Simulation summary

Crystal & Symmetry & Theory & Shear modulus [GPa] & Tensile modulus [GPa] \\
\hline
EuRu2P2 & #139 & r2SCAN & 60.6 & 149 \\
Pt3B & #193 & r2SCAN & 34 & 96 \\
LiTaSe2 & #160 & r2SCAN & 50 & 123 \\
EuNi2P2 & #139 & r2SCAN & 78.3 & 192 \\
TiV2C3 & #139 & r2SCAN & 216 & 523 \\
YbCdGe & #189 & r2SCAN & 40.6 & 100 \\
Th7C3O2 & #71 & r2SCAN & 48 & 121 \\
sulfur trioxide (SO3) & #144 & r2SCAN+rVV10 & 10 & 26 \\
YScSe3 & #62 & r2SCAN & 32 & 84 \\
LuCoSi & P-62m & r2SCAN & 75 & 183 \\
CsPb2ScO6 & #12 & r2SCAN+rVV10 & 21.4 & 55.9 \\
Hf2Ge & #140 & r2SCAN & 102 & 247 \\